{"formula": "NaIn(SeO3)2", "sg": "Pnma", "xc": "r2SCAN shifted to the HSE06 gap", "lowest photon energy with direct absorption coefficient α_dir ≥ 1 μm⁻¹ [eV]": 5.36, "theoretical excess of the optical onset over the energy gap [eV]": 0.39, "lowest photon energy with direct absorption coefficient α_dir ≥ 10 μm⁻¹ [eV]": 5.75, "α_direct at λ = 589 nm [per μm]": 0.00, "ideal solar cell efficiency η (thickness L = 0.5 μm, direct absorption) [%]": 0.0}
{"formula": "C15H19ClO3", "sg": "P-1", "xc": "r2SCAN+rVV10 shifted to the HSE06 gap", "lowest photon energy with direct absorption coefficient α_dir ≥ 1 μm⁻¹ [eV]": 4.48, "theoretical excess of the optical onset over the energy gap [eV]": 0.02, "lowest photon energy with direct absorption coefficient α_dir ≥ 10 μm⁻¹ [eV]": 4.84, "α_direct at λ = 589 nm [per μm]": 0.00, "ideal solar cell efficiency η (thickness L = 0.5 μm, direct absorption) [%]": 0.0}